Calculated properties

At the BEEF-vdW on rescaled rev-vdW-DF2 geometries level, Al in place of one Ir atom 4.6 Å below the stepped Ir(211) surface (remark: the same calculation in rev-vdW-DF2 missed its lab check on pure metals) shows a substitution energy of Al for Ir relative to bulk Al and bulk Ir of -1.31 eV.